r2SCAN+SOC run on RuSi3Sr (space group #107), (100)-oriented surface, thickness t = 6.3 Å finished: electron work function = 3.7 eV